Calculated properties

Compound & Method & Remark & Result \\
\hline
TiO2(110) [P42/mnm] deposited on CdZnTe2(100) [P-4m2] [zincblende (110)] & r²SCAN+rVV10 & - & work of separation 0.619 J m-2; minimum interfacial distance 2.35 Å; interface dipole 0.0573 eV \\
Pnma Sr2Sn(100) on R-3c InBO3(10-11) & r²SCAN+rVV10 with HSE06 band edges & - & valence band offset ΔEv (positive if lower in the substrate) 4.55 eV; conduction band offset ΔEc (positive if lower in the substrate) 0.318 eV \\
Fd-3m CoCr2O4(100) on R-3m NaYS2(10-14) & r²SCAN+rVV10 with HSE06 band edges & - & valence band offset ΔEv (positive if lower in the substrate) -0.228 eV; conduction band offset ΔEc (positive if lower in the substrate) 0.443 eV \\
Ni3Se2(01-12) [R32] deposited on LaSb5O12(10-14) [R-3m] & r²SCAN+rVV10 & this method failed a lab check: work of separation & work of separation 0.796 J m-2 \\
RbIO3(11-20) [R3m]/Ca2Nb2O7(110) [Fd-3m] & r²SCAN+rVV10 with HSE06 band edges & - & valence band offset ΔEv (positive if lower in the substrate) -0.527 eV; conduction band offset ΔEc (positive if lower in the substrate) 0.134 eV \\
Fm-3m Al(111) on P63/mmc Zr2InN(0001) & r²SCAN+rVV10 & - & work of separation 3.51 J m-2; minimum interfacial distance 2.77 Å; work function difference (film minus the substrate) -0.412 eV \\
Fm-3m NaF(100) on F-43m TmNiSb(110), fit 2 & r²SCAN+rVV10 & - & work of separation 0.664 J m-2; minimum interfacial distance 2.23 Å; interface dipole -2.56 eV \\
KDyS2(0001) [R-3m]/GaAs(111)A [F-43m], lattice match 3 & r²SCAN+rVV10 with HSE06 band edges & 4f levels left out & valence band offset ΔEv (positive if lower in the substrate) 0.595 eV; conduction band offset ΔEc (positive if lower in the substrate) 2.45 eV \\